| Crystal | Case | Functional | Remark | Result |
|---|---|---|---|---|
| amorphous InGaZnO4 | O atom (of a hydroxyl; neighbours Zn at 2.05 Å (which has 4 O), Zn at 2.09 Å (5 O), In at 2.28 Å (6 O); H at 0.971 Å; 0.97 Å from the defect) at interstitial H (charge +1; as a hydroxyl; nearest metals Zn at 2.3 Å, Zn at 2.3 Å, Zn at 2.5 Å, In at 2.6 Å and Ga at 2.9 Å) | HSE06 ΔSCF on r2SCAN geometries | a learned potential made the glass; without the cell's charged background, about 0.2 eV higher per unit of positive charge | core-electron binding energy shift ΔCEBE of O 1s from the O mean in the defect-free film 1.93 eV |
| hydroxylated α-cristobalite SiO2(101) (single silanols, 4.9 OH/nm²) | O atom (in C7H9O2Si; bonded to H and Si; accepting an H bond from O, donating an H bond to O) of the adsorbed product of the step O-SiPh(OMe)2* + H2O → O-SiPh(OH)(OMe)* + MeOH (earlier: SiPh(OMe)3 binds at O-H and loses OMe as MeOH), surface concentration Γ = 0.61 nm⁻² | r2SCAN ΔSCF on r2SCAN+rVV10 geometries | not checked against measurements; the product may have lower forms | XPS chemical shift of O 1s vs. O bonded to 2 H in H2O(g) -1.53 eV; initial-state contribution to the O 1s core-level shift relative to O bonded to 2 H in gas-phase H2O 0.68 eV; O 1s final-state shift (screening part only) vs. O bonded to 2 H in H2O(g) -2.21 eV |